DFT results

Compound, Space group, System, Theory, Remark, ω_max(Γ) [cm-1]
HfSiC2, Pm, -, PET-OMat-S (machine-learned potential), without LO-TO splitting, 896
CoAgAl2, P4/mmm, -1% uniaxial strain along [001], DFT (PBEsol), without LO-TO splitting, 358